According to r2SCAN meta-GGA, Bi12SnO20 (I23) (-3.6% uniaxial strain along [111]) has a volume of 16.2 Å³ per atom.
At the r2SCAN meta-GGA level, PbLa2SnO6 (R3) shows a volume of 16.2 Å³ per atom.
At the DFT (PBEsol) level, Nb2GaC MAX phase (P63/mmc) shows a volume of 14.2 Å³ per atom.
According to HSE06 hybrid DFT, Pd5IrAg2 (P2/m) has a volume of 15.3 Å³ per atom.
According to r2SCAN meta-GGA, monoclinic HfPbK₂Te₄ (P2/m, monoclinic) (at 0.5 GPa) has a volume of 34.7 Å³ per atom.
According to SCAN+rVV10, La2Se2S (R-3m) has a volume of 31.8 Å³ per atom.
According to DFT (PBEsol), cubic VTlBa₂O₆ (Fm-3m, cubic) has a volume of 13.8 Å³ per atom.
At the PET-MAD-S 1.6 (machine-learned potential) level, MgCdZn3Te5 (R3m) shows a volume of 30.8 Å³ per atom.